Computed values

## Sc2O (I41/amd), (101) surface, 11.9 Å film
r2SCAN+D3(BJ)-ATM results
surface energy: 1.9 J/m²

## As1 Hf1 P1 Ti1 (P-3m1), (11-20) surface plane, slab thickness = 5.4 Å
PBEsol results
calculated band gap: 0.0 eV

## H2 S1 Se1 Y2 (P-3m1)
WC results
mean electron effective mass: 0.28 electron masses

## Ag6 Nb1 S8 Ta1 (P-4m2), neutral vacant silver site (site 3 of 3), 32 atoms per supercell
TASK results
calculated widest gap near the Fermi level: 2.166 eV
calculated gap between filled and empty levels: 0.000 eV